Simulation summary

When nitrogen substituting for oxygen in amorphous InGaZnO4 with a low density of 5.24 g/cm³ (charge -1, as a nitride ion, with N bonded to Ga at 1.88 Å, Zn at 1.98 Å, In at 2.09 Å, In at 2.14 Å) is calculated with r²SCAN (remark: a learned potential made the glass), the highest harmonic wavenumber of the defect's atoms, with the host held is 680 cm-1 and the Bader charge of that N is -1.52 e.